Computed values

| Crystal | Case | Method | Remark | Result |
|---|---|---|---|---|
| isolated neutral H–Ta diatomic system | lowest electronic state found, spin-unrestricted | scalar-relativistic CCSD(T) | unlike r2SCAN's | difference between the numbers of majority- and minority-spin electrons at 0.5 Å 2; difference between the numbers of majority- and minority-spin electrons at 0.9 Å 2; difference between the numbers of majority- and minority-spin electrons at 1 Å 2; difference between the numbers of majority- and minority-spin electrons at 1.1 Å 2; difference between the numbers of majority- and minority-spin electrons at 1.2 Å 2; difference between the numbers of majority- and minority-spin electrons at 1.3 Å 2 |
| isolated neutral Zr–Tc diatomic system | lowest electronic state found, spin-unrestricted | scalar-relativistic LDA | unlike r2SCAN's | difference between the numbers of majority- and minority-spin electrons at 0.4 Å 3 |
| isolated neutral N–Se diatomic system | lowest electronic state found, spin-unrestricted | scalar-relativistic r²SCAN | - | difference between the numbers of majority- and minority-spin electrons at 0.125 Å 3; difference between the numbers of majority- and minority-spin electrons at 0.15 Å 3; difference between the numbers of majority- and minority-spin electrons at 0.2 Å 3; difference between the numbers of majority- and minority-spin electrons at 0.25 Å 3; difference between the numbers of majority- and minority-spin electrons at 0.3 Å 3; difference between the numbers of majority- and minority-spin electrons at 0.35 Å 1 |
| isolated neutral S–Ba diatomic system | lowest electronic state found, spin-unrestricted | scalar-relativistic ωB97M-V | unlike r2SCAN's | difference between the numbers of majority- and minority-spin electrons at 1.3 Å 0.00 |
| isolated neutral Ge–Ag diatomic system | lowest electronic state found, spin-unrestricted | scalar-relativistic LDA | unlike r2SCAN's | difference between the numbers of majority- and minority-spin electrons at 1.4 Å 1; difference between the numbers of majority- and minority-spin electrons at 1.5 Å 1 |
| isolated neutral As–Pt diatomic system | lowest electronic state found, spin-unrestricted | scalar-relativistic Hartree-Fock | unlike r2SCAN's | difference between the numbers of majority- and minority-spin electrons at 1.2 Å 3; difference between the numbers of majority- and minority-spin electrons at 1.3 Å 3 |
| isolated neutral Cd–Xe diatomic system | lowest electronic state found, spin-unrestricted | scalar-relativistic ωB97M-V | unlike r2SCAN's | difference between the numbers of majority- and minority-spin electrons at 0.6 Å 4 |
| isolated neutral N–Sr diatomic system | lowest electronic state found, spin-unrestricted | scalar-relativistic Hartree-Fock | unlike r2SCAN's | difference between the numbers of majority- and minority-spin electrons at 1.8 Å 3 |